When a Ga atom (bonded to 4 O; 3.20 Å from the defect) at an O vacancy holding two H (charge 0; as two H on metals; the missing O was bonded to 2 In, 1 Ga and 1 Zn; nearest metals Zn at 2.0 Å, Ga at 2.4 Å, In at 2.5 Å, In at 2.5 Å and Ga at 3.3 Å) in amorphous InGaZnO4 of low density (4.75 g/cm³) is calculated with DFT (r2SCAN) (remark: such values missed their lab check; a learned potential made the glass), the C_Q(⁷¹Ga) is -18.7 MHz and the EFG tensor asymmetry is 0.14.
When O$_{2}$ precursor or gas species adsorbed on hydroxylated anatase TiO$_{2}$(001), terminal OH site density 4.7/nm² (non-dissociative adsorption, θ = 0.78 nm⁻²) is calculated with r²SCAN+rVV10 (remark: the real surface's reconstruction is left out), the deformation energy of the substrate is 0.00 eV, the adsorbate preparation energy is 0.00 eV, the adsorbate-slab interaction energy, excluding deformation energies is -0.17 eV, the E$_{c}$^nl contribution to E$_{ads}$ is -0.10 eV, the ΔZPE of adsorption is 0.02 eV and the highest normal-mode wavenumber of the adsorbate in the harmonic approximation is 1622 cm^-1.
When the aqueous conversion of [Cu(C4H4O5)(H2O)5] (octahedral, doublet, ligand bound by 1 carboxyl O, protonated at alcohol O) to [Cu(C4H4O5)(H2O)3] (octahedral, doublet, ligand bound by 1 alcohol OH and 2 carboxyl O, protonated at coordinated alcohol O) (balanced by liquid water; ligand, in any protonation state: L-malate) is calculated with ωB97M-V/SMD//B3LYP-D4 with no outer waters (remark: not checked against measurements), the standard Gibbs free energy change at 25 °C is -18.1 kJ/mol.
When O at the coincidence-lattice interface between Cu(111) and Si-terminated 3C-SiC(111) (solute coverage 1 atom per 0.72 nm², 13:9 coincidence cell, 13.9° rotation, SiC strained -1.4% and -1.4%) is calculated with RPBE (remark: the same calculation in r2SCAN missed its lab check; an idealized interface, with no sites tried inside the SiC; the conductor would break within itself first; includes a transfer of charge that parted faces wouldn't have), the Rice-Wang change in cleavage work per impurity atom (negative when embrittling), impurity left on the SiC side of the cleaved interface is -1.53 eV.
We ran HSE06//r²SCAN+rVV10 on initially bare AlN(10-10), after adsorbing 1.1 HBr per nm² (0.93 nm² cell) and found that its surface-modification-induced change in vacuum level relative to the electrostatic potential at the slab center is 0.64 eV.
We ran PBE0-D3(BJ)/SMD//B3LYP-D4 on the aqueous cleavage of the Ge-Ge bond of Ge(OGeH3)3-GeH3 (a cluster model of germanium under its native oxide) by OH⁻ (associative pathway, 3 additional explicit waters, etchant concentration 1 mol/L) (remark: this method missed its lab check; ωB97M-V's barriers for Ge and SiGe are far above those from measured etch rates) and found that its maximum Gibbs energy rise from the reactants or any minimum to a later transition state at 25 °C is 78.4 kJ/mol and its common logarithm of the transition-state theory (TST) rate per bond per second in 1 molar etchant at 25 °C is -0.9.
When interstitial H in 4H-SiC (space group P63mc) (4H polytype, charge +1) is calculated with DFT (PBEsol) (remark: rough, as an atom is too loosely held to be harmonic; rough, as it relaxed to another structure than r2SCAN's; that move may be an artifact of one k-point; rough, as its distortion may be an artifact of one k-point), the bond-stretching force constant k between H and its nearest C neighbor is 20.9 eV/Å², the H–Si stretching force constant for the 2 nearest Si neighbors is 4.1 eV/Å², the radial force constant k$_{r}$ between H and each of the 2nd to 3rd closest neighbouring C atoms is -0.1 eV/Å², the k$_{stretch}$(H–Si) for the 3rd nearest Si is 2.5 eV/Å² and the spring constant along the line from hydrogen to the 4th closest carbon atom is -0.1 eV/Å².
We ran r²SCAN+rVV10 on the reaction Ge2H6 → GeH2(GeH3)* + H* (opening one of the surface's Si-Si bonds) on Si(100)-(2×1):Cl with one Cl per dimer atom (surface cell area 1.18 nm²) and found that its Ge-Si distance of the bond formed in the reaction, in the product geometry is 2.37 Å and its H-Si distance of the bond formed in the reaction, in the product geometry is 1.50 Å.
We ran r²SCAN+rVV10 on bis(tert-butylimido)bis(dimethylamido)molybdenum adsorbed on a full inhibitor layer of butanal (bound by butanal → C4H7O* + ½ H2; 5.6 per nm²) on clean TiN(100) (surface cell area 1.78 nm²) (remark: not checked against measurements; its electronic state is in doubt) and found that its molecular adsorption energy (negative if bound) is -0.67 eV.
We ran PBE0-D3(BJ) on r²SCAN+rVV10 geometries on the reaction B-N + NH3 → B-NH2 + H-N of one molecule with one B-N bond in amorphous sp²-bonded BN (at one 1.48 Å bond picked for a low transition state, with the attacked B bonded to 3 N, and the leaving N to 3 B at angles of 102° and 143° to the bond) (remark: barely checked against measurements; the glass is a bond-switching model; probably about 0.2 eV too low, to judge by coupled cluster on molecules; the highest of 2 saddles) and found that its E(TS) − E(free molecule) − E(empty glass) is -1.14 eV and its E$_{act}$ with respect to the molecule's most favorable state next to the bond is 0.25 eV.
We ran HSE06-D3//r²SCAN+rVV10 on borazine adsorbed on hydroxylated α-Al2O3(0001), with 15.3 bridging OH per nm² (coverage 0.73 per nm², intact) (remark: not checked against measurements) and found that its adsorption energy, negative when adsorption is favourable is -0.61 eV.
We ran r²SCAN with a full core hole on an O atom (neighbours In at 2.08 Å (which has 5 O), Ga at 2.09 Å (5 O), In at 2.12 Å (5 O), Zn at 2.14 Å (5 O)) in amorphous In-Ga-Zn oxide (In:Ga:Zn = 5:1:6) (defect-free, quenched sample 4, 1 eV broadening, energy scale calibrated to ZnO's measured peak) (remark: not checked against measurements; a learned potential made the glass) and found that its peak absorption cross section at the oxygen K edge (1st peak out of 4) is 1.06 Mb, its oxygen K-edge photoabsorption cross section at peak 2 of 4 is 0.68 Mb, its σ$_{peak}$ (O K-edge XAS, peak 3 of 4) is 0.67 Mb and its σ$_{peak}$ (O K-edge, peak 4 of 4) is 0.39 Mb.
We ran optB88-vdW on rev-vdW-DF2 geometries on an ordered monolayer of the alcohol C8H18O (R-OH → RO* + H*, R = octyl, H* on a surface anion) on bare monoclinic WO$_{3}$(001) substrate (grafting density 1.84 molecules/nm², 1 per simulation cell) (remark: this kind of calculation missed its lab check; such changes were mostly too negative; protons moved, so the layer isn't quite the equation's product) and found that its WF shift vs. uncoated substrate (flat-band vacuum-level step) is -1.15 eV.
We ran PBEsol ΔSCF on r²SCAN+rVV10 geometries on a C atom (bonded to H, O and C) of intact adsorbed benzaldehyde on a-HfO$_{2}$ with OH coverage of 6.7 nm⁻² (surface coverage 0.84 nm⁻²) (remark: its lab check passed, but had no case like this; one small patch, and a learned potential made the glass; less sure, as electrons probably drifted into a level that the hole pulls down) and found that its C 1s core-electron binding energy (CEBE) from the adsorbate-free substrate's vacuum level on a scale anchored to one measured line is 291.82 eV.
We ran ωB97M-V//PBE0-D3(BJ) on the gas-phase reaction SnCl2(NH2)2 → SnCl(NH2)2 + Cl and found that its enthalpy of bond dissociation at 298 K is 372.0 kJ/mol, its reaction Gibbs free energy at 298 K and 1 bar is 329 kJ/mol, its reaction Gibbs free energy at 500 K and 1 bar is 299 kJ/mol and its reaction Gibbs free energy at 700 K and 1 bar is 270 kJ/mol.
When dissociation of adsorbed AlH(CH$_{3}$)Cl into Al(CH$_{3}$)Cl* and H* on Al-terminated Al$_{3}$Ta(110) is calculated with rev-vdW-DF2 (remark: this method puts whole depositions too far uphill), the reaction energy with each species adsorbed separately is 0.64 eV.
When an O atom (bonded to 3 In and 1 Ga; 3.87 Å from the defect) at an O vacancy holding two H (charge 0; as two H on metals; the missing O was bonded to 1 In and 2 Ga; nearest metals Ga at 1.9 Å, Ga at 2.0 Å, In at 2.3 Å, In at 3.2 Å and Ga at 3.2 Å) in amorphous In-Ga mixed oxide with a molar In-to-Ga ratio of 3:1 is calculated with LAK on r²SCAN geometries (remark: such values missed their lab check; a learned potential made the glass), the ¹⁷O QCC (C_Q) is -2.06 MHz.
We ran DFT (r2SCAN) on a Zn atom (bonded to 4 O; 3.86 Å from the defect) at an O vacancy (charge +2; the missing O was bonded to 4 Zn; nearest metals Zn at 2.4 Å, Zn at 2.5 Å, Zn at 2.5 Å, Zn at 2.7 Å and Zn at 3.6 Å) in amorphous Ga-Zn oxide (Ga:Zn = 1:5) (remark: such values missed their lab check; a learned potential made the glass) and found that its C_Q (e²qQ/h) of ⁶⁷Zn is 23.0 MHz and its EFG tensor asymmetry is 0.43.
We ran optB88-vdW//rev-vdW-DF2 on the reaction SiCH3* → CH3* + Si* on Si-terminated NbSi2(10-12) (remark: the same calculation in rev-vdW-DF2 missed its lab check; the surface itself rearranges) and found that its activation energy (E$_{a}$) relative to the adsorbed reactant state is 1.69 eV.
We ran DFT (r2SCAN) on Se replacing Rh at the coherent twin interface with (111) twin plane in Rh (elemental rhodium) (space group No. 225) and found that its QTAIM charge of Se in the site adjacent to the fault plane is -0.12 e, its d$_{min}$(Se–X) at the site nearest the fault plane, X = any neighboring atom is 2.71 Å, its Bader charge on Se in the bulk-like region far from the fault is -0.12 e, its shortest interatomic distance to Se at a site far from the fault is 2.705 Å and its V$_{rel}$ (far from the fault) is 2.6 Å^3.
We ran DFT (r2SCAN) on cleavage along a (100) plane doped with Sn at Cu sites in Cu (copper) (space group No. 225) (3.92 Sn atoms/nm² (1 per 4 primitive surface cells), charge-neutral supercell, cleaved between atomic layers 1.79 Å apart) and found that its rigid decohesion energy at an opening of 0.25 Å is 0.242 J/m^2, its rigid decohesion energy at an opening of 0.45 Å is 0.594 J/m^2, its rigid decohesion energy at an opening of 0.52 Å is 0.728 J/m^2, its rigid decohesion energy at an opening of 0.65 Å is 0.976 J/m^2, its rigid decohesion energy at an opening of 0.9 Å is 1.416 J/m^2 and its rigid decohesion energy at an opening of 1.4 Å is 2.051 J/m^2.
When the reaction Si-O + CH3OH → Si-OCH3 + H-O of one molecule with one Si-O bond in a-SiO$_{2}$ (attack at the Si of one SiO4 unit, 1.61 Å bond taken as typical, leaving O shared by 2 Si with a bridging angle of 158°) is calculated with r²SCAN+rVV10 (remark: barely checked against measurements; a learned potential made the glass; probably about 0.2 eV too low, to judge by coupled cluster on molecules), the E(TS) − E(free molecule) − E(empty glass) is 1.29 eV and the E$_{act}$ with respect to the molecule's most favorable state next to the bond is 1.62 eV.
When an In atom (neighbours O at 2.02, 2.10, 2.16, 2.18 and 2.20 Å; nearest metal Ga at 3.04 Å; 3.14 Å from the defect) at interstitial H (charge 0; as H on metal; nearest metals Zn at 1.8 Å, Ga at 2.6 Å, Zn at 2.8 Å, In at 2.8 Å and In at 3.1 Å) in amorphous In-Ga-Zn-O (In:Ga:Zn = 4:2:3) is calculated with LAK on r²SCAN geometries (remark: a learned potential made the glass; the structure isn't a minimum in HSE06; this form is never the stable one in HSE06), the integrated s spin density within the atom's PAW sphere is -0.001 electrons, the p-electron spin moment of the atom within its PAW sphere is -0.002 electrons and the d component of the site-projected spin magnetisation (PAW sphere) is 0.000 electrons.
When MoOBr adsorbed on the Si-terminated Mo$_{3}$Si(110) surface is calculated with r²SCAN+rVV10//rev-vdW-DF2 (remark: the same calculation in rev-vdW-DF2 missed its lab check on binding energies), the harmonic Gibbs free energy of adsorption at 10 Pa and 200 °C is -3.69 eV, the harmonic Gibbs free energy of adsorption at 10 Pa and 300 °C is -3.39 eV and the harmonic Gibbs free energy of adsorption at 10 Pa and 400 °C is -3.10 eV.